Simulation summary

When Dy₂CoRuO₆ (P2₁/c) (element: Co) is calculated with PBEsol+U+V (U and V by linear response) (remark: 4f moments left out), the maximum local magnetic moment (PBEsol+U+V) is 2.59 μ_B. When chalcopyrite magnesium silicon nitride is calculated with the RPA on formation and cohesion (on PBEsol's orbitals), the ACFDT-RPA formation energy is -1.24 eV/atom and the RPA cohesive energy is 5.08 eV/atom. When Cr₂V₃O₆ (C2/m) is calculated with r²SCAN+U, the theoretical density is 5.26 g/cm3 and the energy relative to competing phases is 67 meV atom⁻¹. We ran r2SCAN on AuCu3-type YSn₃ (221) and found that its surface energy is 0.50 J/m^2.